First-principles data

compound	case	functional	remark	result
(0001) surface of β-Si3N4 covered by 6.0 NH2 and 6.0 NH per nm²	reaction N-SiCl3* + H → N-SiCl2* + HCl (ligand's removal by a hydrogen atom; following N-H* + SiCl4 → N-SiCl3* + HCl; the grafted Si is bonded to one NH of the surface), 1.50 nm² cell	r2SCAN+rVV10	not checked against measurements; a lower path may exist	transition-state energy relative to the adsorbed state 0.59 eV; energy of the transition state above the separated reactants 0.48 eV; barrier for the back reaction of the adsorbed products 0.41 eV; overall reaction barrier, maximum energy rise from any state to a subsequent state, including product desorption 0.59 eV
α-AlF3(01-12), six-coordinated site	ligand transfer F* + SiCl3(CH3) → Cl* + SiFCl2(CH3), which hands Cl to a top Al atom (originally bonded to 6 F), 1.92 nm² cell	RPBE//r2SCAN+rVV10	r2SCAN+rVV10 missed its lab check on barriers; a higher saddle may lie on the way; the barrier may be largely the molecule's release from another site; the saddle may be that of another motion	ΔE‡ relative to the adsorbed state 0.70 eV; ΔETS (relative to the separated reactants) 0.94 eV; ETS − E_products(ads) 1.10 eV; overall activation energy with desorption included, taken as the largest climb from any state to a later one 0.94 eV
clean Mo(110) surface	reaction C2H5O* + H2O → EtOH + OH* at a full inhibitor layer of ethanol (bound by EtOH → C2H5O* + ½ H2; 5.9 per nm²), 1.54 nm² cell	RPBE//r2SCAN+rVV10	r2SCAN+rVV10 missed its lab check on layers' densities and losses; a barrierless path may exist; includes a rearrangement of the surface; the reference surface relaxed to a lower form	ΔE‡ (from the adsorbed state) 0.00 eV
otherwise clean Si(001)-2×1, with one As atom in the nearest like top site that isn't bonded to the site	reaction Cl* + H* → HCl(g) (recombinative desorption) at neighbouring atoms of two dimers in one row (Si-Cl and Si-H), 2.36 nm² cell	rev-vdW-DF2//r2SCAN+rVV10	r2SCAN+rVV10 missed its lab check on barriers; a lower path may exist; no saddle was found	E_act 2.44 eV
a-TiO2 with a surface OH coverage of 4.1 per nm²	reaction O-H* + Ru(EtCp)(NC4H4) → O-Ru(EtCp)* + pyrrole (Ru(EtCp)(NC4H4) = (ethylcyclopentadienyl)(pyrrolyl)ruthenium), 1.46 nm² cell	HSE06-D3(BJ)//r2SCAN+rVV10	r2SCAN+rVV10 missed its lab check on barriers; one patch of a glass that a learned potential made	ΔE‡ (from the adsorbed state) 1.09 eV; saddle-point energy relative to the isolated reactants -0.82 eV
Ru(0001) with 4.0 O/nm² on the terrace	etch step *RuO + *O → RuO2(g) (the Ru is an adatom, and takes O from the terrace), 1.01 nm² cell	RPBE//r2SCAN+rVV10	not checked against measurements	E_act 0.44 eV; ETS − E_products(ads) 0.26 eV
clean Si(001)-2×1, with one Ge atom just under the site	reaction AsH3(g) → AsH2* + H* (dissociative adsorption) at the two atoms of one dimer (bare Si and bare Si), 2.36 nm² cell	HSE06-D3(BJ)//r2SCAN+rVV10	r2SCAN+rVV10 missed its lab check on barriers	transition-state energy relative to the adsorbed state 0.65 eV; energy of the transition state above the separated reactants -0.57 eV; reverse activation energy 2.05 eV
bare amorphous Al2O3 substrate	reaction MoF6 → MoF5* + F*, 1.11 nm² cell	optB88-vdW//r2SCAN+rVV10	r2SCAN+rVV10 missed its lab check on barriers; a higher saddle may lie on the way; one patch of a glass that a learned potential made; the adsorbed molecule has a nearly broken bond	ΔE‡ (from the adsorbed state) 0.08 eV
clean W(110) surface	reaction Mo(C6H6)2 → C12H11Mo* + H* (by C-H scission) at a full inhibitor layer of acetic acid (bound by AcOH → C2H3O2* + ½ H2; 7.4 per nm²), 1.48 nm² cell	rev-vdW-DF2//r2SCAN+rVV10	not checked against measurements; from a constrained structure, not a true saddle; the inhibitors move aside, over an unknown barrier	ΔE‡ (from the adsorbed state) 7.12 eV
porous OSG (SiCOH) with CH3/Si = 2/3 (Si27C18O45H54 cell)	reaction Si-O + HCl → Si-Cl + H-O of one molecule with one Si-O bond, at the bond with the lowest transition state found	PBE0-D3(BJ) on r2SCAN+rVV10 geometries	barely checked against measurements; the glass is a bond-switching model; probably about 0.2 eV too low, to judge by coupled cluster on molecules; a higher saddle may lie on the way	activation energy relative to the molecule's lowest-energy state next to the bond 1.27 eV
amorphous SiO2 with 4.1 × 10¹⁴ F atoms/cm²	reaction F* + BuSH → SBu* + HF (BuSH = butanethiol), 1.45 nm² cell	r2SCAN+rVV10	this method missed its lab check on barriers; one patch of a glass that a learned potential made; the slab has a lower form	ΔE‡ (from the adsorbed state) 1.82 eV; saddle-point energy relative to the isolated reactants 1.17 eV
amorphous silicon nitride with 20 at.% incorporated H (SiN:H, simulated as Si44N62H26)	reaction Si-N + H2S → Si-SH + H-N of one molecule with one Si-N bond, at the bond with the lowest transition state found	rev-vdW-DF2 on r2SCAN+rVV10 geometries	barely checked against measurements; the glass is a bond-switching model; probably about 0.2 eV too low, to judge by coupled cluster on molecules	activation energy relative to the molecule's lowest-energy state next to the bond 0.16 eV
otherwise H-covered Ge(110)	reaction SnH4(g) → SnH3* + H* (dissociative adsorption) at two bonded surface atoms (bare Ge and bare Ge), 1.36 nm² cell	HSE06-D3(BJ)//r2SCAN+rVV10	r2SCAN+rVV10 missed its lab check on barriers	transition-state energy relative to the adsorbed state 0.36 eV; energy of the transition state above the separated reactants -0.23 eV; reverse activation energy 1.92 eV; overall reaction barrier, maximum energy rise from any state to a subsequent state 0.36 eV
clean (100)-oriented TiN surface	reaction [C6H6N]* + Hf(NMe2)4 → NMe2* + [C6H6N]Hf(NMe2)3 (Hf(NMe2)4 = tetrakis(dimethylamido)hafnium) at a full inhibitor layer of aniline (bound by aniline → C6H6N* + ½ H2; 4.5 per nm²), 1.78 nm² cell	r2SCAN+rVV10	not checked against measurements; from a constrained structure, not a true saddle; its electronic state is in doubt	ΔE‡ (from the adsorbed state) 4.06 eV
clean GaN(0001) with N adatoms	reaction 2 N (adatoms) → N2(g) (desorption of a group V dimer) at two adatoms in neighbouring hollows (bare N and bare N), not counting the cost of moving one adatom there from the 2×2 pattern, 1.05 nm² cell	RPBE//r2SCAN+rVV10	not checked against measurements; a spin crossing wasn't calculated; its electronic state is in doubt	E_act 2.35 eV
Cu2O(100) with 5.6 bridging OH per nm² (a model of copper's native oxide), carrying the product of O-H* + Ru(PhEt)(Et-chd) → O-Ru(PhEt)(Et-chd·H)*	reaction Ru(PhEt)(Et-chd·H)* + H2 → Ru(Et-chd·H)(H2)* + PhEt, 1.43 nm² cell	optB88-vdW//r2SCAN+rVV10	not checked against measurements; a lower path may exist; from a constrained structure, not a true saddle	ΔE‡ (from the adsorbed state) 0.78 eV; saddle-point energy relative to the isolated reactants 0.65 eV
clean Rh(111)	reaction TiCl3* → TiCl2* + Cl* (further dissociation; following TiCl4 → TiCl3* + Cl*; the grafted Ti is bonded to three Rh of the surface), 0.99 nm² cell	r2SCAN+rVV10	not checked against measurements; r2SCAN+rVV10's magnetism here may be an artefact	E_act 0.09 eV; reverse activation energy 0.00 eV
hydroxylated monoclinic ZrO2(-111), with 4.5 bridging OH per nm², carrying the product of O-H* + MoO2Cl2 → O-MoO2Cl* + HCl	reaction MoO2Cl* + H2 → MoHO2* + HCl, 1.33 nm² cell	r2SCAN+rVV10	not checked against measurements; the precursor's own reaction is doubtful	ΔE‡ (from the adsorbed state) 1.76 eV; saddle-point energy relative to the isolated reactants 1.56 eV; energy change of reaction from isolated reactants to adsorbed products 1.42 eV; ΔEr for non-interacting reactants going to non-interacting products 1.67 eV; desorption energy E_des of the gas-phase product 0.25 eV
unpassivated monoclinic HfO2(-111) surface	reaction HfCl4 → HfCl3* + Cl* (dissociative adsorption), 1.31 nm² cell	ωB97M-V//r2SCAN+rVV10	r2SCAN+rVV10 missed its lab check on barriers; a lower path may exist	transition-state energy relative to the adsorbed state 0.84 eV; energy of the transition state above the separated reactants -2.91 eV; reverse activation energy 0.37 eV
wurtzite-type CoO(0001) surface with a bridging OH coverage of 5.7 nm⁻² (model of the native oxide of Co)	reaction aniline → NHPh* + H* (by N-H scission), 1.40 nm² cell	optB88-vdW//r2SCAN+rVV10	r2SCAN+rVV10 missed its lab check on barriers; a lower path may exist; includes a rearrangement of the surface; this method nearly closes the oxide's gap	ΔE‡ (from the adsorbed state) 0.88 eV
bare hexagonal La2O3(0001)	reaction HfCl4 → HfCl3* + Cl* (dissociative adsorption), 1.20 nm² cell	rev-vdW-DF2//r2SCAN+rVV10	r2SCAN+rVV10 missed its lab check on barriers; a lower path may exist; the saddle may be that of another motion	transition-state energy relative to the adsorbed state 0.60 eV; energy of the transition state above the separated reactants -1.80 eV; reverse activation energy 0.04 eV
amorphous InGaZnO4 surface with 6.9 OH nm⁻²	etch step HF(g) → F (on 1 Ga) + H (on 1 O) (HF splitting its H-F bond, starting over Ga and O), 1.16 nm² cell	r2SCAN+rVV10	not checked against measurements; one patch of a glass that a learned potential made; the surface is metastable, as it has a lower form	ΔE‡ relative to the adsorbed state 0.27 eV; ΔETS (relative to the separated reactants) -0.55 eV; reverse activation energy 0.42 eV
clean 2×1 Si(001) with all top-layer sites occupied by germanium	reaction P (second layer) + Ge (top layer) → P (top layer) + Ge (second layer) (direct exchange between the top two layers; the two bonded atoms swap places directly, with no adatom or vacancy to help), 2.36 nm² cell	RPBE//r2SCAN+rVV10	not checked against measurements	E_act 1.65 eV; reverse activation energy 1.67 eV
clean 2×1 Si(001) with all top-layer sites occupied by arsenic	reaction Bi (adatom) + As (top layer) → Bi (top layer) + As (adatom) (an adatom's exchange into the top layer), 2.36 nm² cell	r2SCAN+rVV10	not checked against measurements	E_act 1.72 eV; reverse activation energy 0.96 eV
free sheet of graphene	etch step O3(g) → O (on 2 C) + O2 (near the surface, with no covalent bond to it) (O3 breaking its O-O bond), 1.30 nm² cell	rev-vdW-DF2//r2SCAN+rVV10	not checked against measurements; its electronic state is in doubt	ΔE‡ relative to the adsorbed state 0.83 eV; ΔETS (relative to the separated reactants) 0.43 eV; reverse activation energy 0.90 eV
fluorinated wurtzite ZnO(0001), with 5.6 bridging F per nm²	etch step *ZnF2 + HCl(g) → *ZnF2-Cl + H (on 1 F) (HCl splitting its H-Cl bond), 1.08 nm² cell	r2SCAN+rVV10	not checked against measurements; no saddle was found; the polar slab has an unscreened field	energy barrier measured from the path's initial state 0.00 eV
GaN(0001) with H background coverage around the reaction site	reaction CH3* + H* → CH4(g) (recombinative desorption) at two neighbouring top atoms (B-CH3 and Ga-H), H on three top atoms in four, 1.05 nm² cell	r2SCAN+rVV10	this method missed its lab check on barriers	Ea from an intermediate 2.39 eV; barrier for the back reaction out of an intermediate 2.60 eV
Si(111) capped by a monolayer of H, one on each topmost Si	etch step (*Si)SiH(OH)2 → *SiH + Si(OH)2(g) (Si(OH)2 leaving), 1.15 nm² cell	HSE06-D3(BJ)//r2SCAN+rVV10	r2SCAN+rVV10 missed its lab check on barriers	E_act 2.17 eV; ETS − E_products(ads) 0.61 eV
OH-terminated amorphous Ta2O5 (4.7 OH/nm²)	reaction O-H* + AlEt3 → O-AlEt2* + C2H6 (first ligand exchange), 1.27 nm² cell	ωB97M-V//r2SCAN+rVV10	r2SCAN+rVV10 missed its lab check on barriers; one patch of a glass that a learned potential made	transition-state energy relative to the adsorbed state 0.48 eV; energy of the transition state above the separated reactants -1.56 eV; barrier for the back reaction of the adsorbed products 1.19 eV
otherwise clean Si(001)-2×1 with one Sn atom as the first atom's dimer partner	reaction H* + H* → H2(g) (recombinative desorption) at neighbouring atoms of two dimers in one row (Si-H and Si-H), 2.36 nm² cell	HSE06-D3(BJ)//r2SCAN+rVV10	r2SCAN+rVV10 missed its lab check on barriers	E_act 2.01 eV; barrier for the back reaction of the adsorbed products 0.32 eV
otherwise clean GaAs(001)-c(4×4)α	reaction H2(g) + CH3* → H* + CH4(g) (exchange with a surface group; the molecule's H atom bonds to the surface group's C atom, and the rest of the molecule stays on the surface) at a surface Ga atom, a neighbouring As bears H, the dimer is the middle one of its block, 1.28 nm² cell	r2SCAN+rVV10	not checked against measurements	transition-state energy relative to the adsorbed state 1.84 eV; energy of the transition state above the separated reactants 1.80 eV; barrier for the back reaction of the adsorbed products 2.27 eV
4H-SiC(000-1) with bilayer-height steps and H termination away from the reaction site	reaction B(CH3)3(g) → B(CH3)2* + CH3* (dissociative adsorption) at two neighbouring atoms of a step's edge (bare Si and bare Si), 2.62 nm² cell	ωB97M-V//r2SCAN+rVV10	r2SCAN+rVV10 missed its lab check on barriers; a spin crossing wasn't calculated	transition-state energy relative to the adsorbed state 0.20 eV; reverse activation energy 1.71 eV